Computed values

Q: What does r²SCAN give for Rb3Cm(PO4)2 (P-3m1, no. 164)?
A: The abs(ms) on Cm (SOC) is 6.23 Bohr magnetons.

Task: estimate the r²SCAN result for W2Co5Rh (Amm2, no. 38).
Answer: absolute local spin moment on Co including SOC 1.20 Bohr magnetons and absolute local spin moment on Rh including SOC 0.16 Bohr magnetons

Q: What does r²SCAN give for HfTcCoSn (F-43m, no. 216)?
A: The absolute local spin moment on Co including SOC is 0.67 Bohr magnetons.

Q: What does r²SCAN+rVV10 give for NaCePu2Se4 (P2/m)?
A: The absolute local spin moment on Ce including SOC is 1.04 Bohr magnetons and the absolute local spin moment on Pu including SOC is 4.92 Bohr magnetons.